At the HSE06 hybrid DFT level, ordered NbAs0.25P0.75 (space group No. 25) (biaxially strained by -1.5% in the (001) plane) shows a lowest Γ-point phonon frequency excluding acoustic modes (imaginary reported as negative) of 87.35 cm^-1.
At the PET-MAD-S 1.6 (machine-learned potential) level, Al5P2AsSb2 (space group No. 160) shows a lowest Γ-point phonon frequency excluding acoustic modes (imaginary reported as negative) of 42.92 cm^-1, an orientation-averaged phonon thermal conductivity at 300 K of 26.09 W/(m·K), a κ_lat ⊥ c at 300 K of 32.10 W/(m·K) and an orientation-averaged phonon thermal conductivity at 300 K for isotopically pure material of 26.37 W/(m·K).
According to DFT (PBEsol), SnPb2SiO8 (space group No. 71) has a lowest Γ-point phonon frequency excluding acoustic modes (imaginary reported as negative) of 46.79 cm^-1.
According to DFT (PBEsol), bismuth phosphate (space group No. 63) (external pressure of 4 GPa) has a lowest Γ-point phonon frequency excluding acoustic modes (imaginary reported as negative) of 10.58 cm^-1, an ε_∞ (isotropic average) of 4.373 and a directionally averaged long-wavelength refractive index of 2.091.
At the DFT (PBEsol) level, SrLaAgSSe2 (space group Cmcm) shows a lowest Γ-point phonon frequency excluding acoustic modes (imaginary reported as negative) of 49.18 cm^-1, an ε_∞ (isotropic average) of 7.438 and a directionally averaged long-wavelength refractive index of 2.727.
At the HISS level, ScNbMoGa (space group No. 99) (biaxially strained by +1% in the (110) plane) shows a lowest Γ-point phonon frequency excluding acoustic modes (imaginary reported as negative) of 69.67 cm^-1.
At the DFT (PBEsol) level, SrLa2HfO6 (space group R3) shows a lowest Γ-point phonon frequency excluding acoustic modes (imaginary reported as negative) of 107.0 cm^-1, an ε_∞ (isotropic average) of 4.391, a directionally averaged long-wavelength refractive index of 2.095 and a birefringence Δn (n_e − n_o) of -0.056.
According to DFT (PBEsol), InAl4P4As (space group No. 160) (+2% axial strain in the [1-100] direction) has a lowest Γ-point phonon frequency excluding acoustic modes (imaginary reported as negative) of 47.65 cm^-1, an ε_∞ (isotropic average) of 9.032 and a directionally averaged long-wavelength refractive index of 3.005.